First-principles data

Q: What does HISS give for the complex formed by aluminum at the silicon position and interstitial fluorine in low quartz (SiO2) (spin magnetic moments of 1 and 0 μB in charge states +1 and 0, respectively) (remark: the same atoms are lower as another defect; from an extrapolated curve; such values missed their lab check)?
A: The reorganization energy in charge state +1, from the optimized geometry of charge state 0 is 1.26 eV and the S (q = +1, from the q = 0 geometry) is 25.

Task: estimate the DD-r2SCAN result for nitrogen at the oxygen position in m-ZrO2 (O site, CN = 3 (Zr), d_avg = 2.09 Å, M = 0 μB (q = +1), 1 μB (q = 0)) (remark: one charge is never the lowest (negative U); a lower electronic state was found; from an extrapolated curve; such values missed their lab check).
Answer: reorganization energy in charge state 0, from the optimized geometry of charge state +1 4.09 eV

Q: What does DD-r2SCAN give for iron at the germanium position in tetragonal GeO2 (total spin moment of 4 μB in the 0 charge state and 5 μB in the -1 charge state, with a metastable structure in the 0 charge state) (remark: such values missed their lab check)?
A: The reorganization energy in charge state 0, from the optimized geometry of charge state -1 is 0.93 eV, the S (q = 0, from the q = -1 geometry) is 14, the effective harmonic phonon energy of the q = 0 potential energy curve in the 0/-1 configuration coordinate diagram is 60 meV, the reorganization energy in charge state -1, from the optimized geometry of charge state 0 is 1.13 eV, the S (q = -1, from the q = 0 geometry) is 16 and the effective harmonic phonon energy of the q = -1 potential energy curve in the 0/-1 configuration coordinate diagram is 65 meV.

Task: estimate the HISS result for S on C's site next to interstitial N in 4H-SiC (P63mc) (on the hexagonal site of C, net spin 0 μB at charge +1 and 1 μB at charge 0, in a metastable form at charge 0) (remark: one charge is never the lowest (negative U); from an extrapolated curve; such values missed their lab check).
Answer: reorganization energy in charge state 0, from the optimized geometry of charge state +1 0.54 eV and S (q = 0, from the q = +1 geometry) 10

Q: What does HISS give for antimony at the gallium position in β-Ga2O3 (Ga site, CN = 6 (O), d_avg = 2.00 Å, M = 1 μB (q = +1), 0 μB (q = 0)) (remark: one charge is never the lowest (negative U); such values missed their lab check)?
A: The reorganization energy in charge state +1, from the optimized geometry of charge state 0 is 1.41 eV, the S (q = +1, from the q = 0 geometry) is 33, the effective harmonic phonon energy of the q = +1 potential energy curve in the +1/0 configuration coordinate diagram is 38 meV, the reorganization energy in charge state 0, from the optimized geometry of charge state +1 is 1.33 eV, the S (q = 0, from the q = +1 geometry) is 30 and the effective harmonic phonon energy of the q = 0 potential energy curve in the +1/0 configuration coordinate diagram is 39 meV.

Task: estimate the HSE06 result for copper at the aluminum position in rhombohedral AlLaO3 (No. 167) (spin magnetic moments of 1 and 0 μB in charge states -1 and -2, respectively) (remark: such values missed their lab check).
Answer: reorganization energy in charge state -1, from the optimized geometry of charge state -2 1.19 eV, S (q = -1, from the q = -2 geometry) 38, effective harmonic phonon energy of the q = -1 potential energy curve in the -1/-2 configuration coordinate diagram 25 meV, reorganization energy in charge state -2, from the optimized geometry of charge state -1 1.18 eV, S (q = -2, from the q = -1 geometry) 39 and effective harmonic phonon energy of the q = -2 potential energy curve in the -1/-2 configuration coordinate diagram 25 meV

Task: estimate the DD-r2SCAN result for interstitial nickel in monoclinic HfO2 (spin magnetic moments of 1 and 0 μB in charge states +1 and 0, respectively) (remark: a lower electronic state was found; such values missed their lab check).
Answer: reorganization energy in charge state +1, from the optimized geometry of charge state 0 1.84 eV and reorganization energy in charge state 0, from the optimized geometry of charge state +1 2.05 eV

Task: estimate the HISS result for carbon at the oxygen position in periclase (MgO) (spin magnetic moments of 2 and 3 μB in charge states +2 and +1, respectively) (remark: one charge is never the lowest (negative U); a lower electronic state was found; from an extrapolated curve; such values missed their lab check).
Answer: reorganization energy in charge state +2, from the optimized geometry of charge state +1 3.19 eV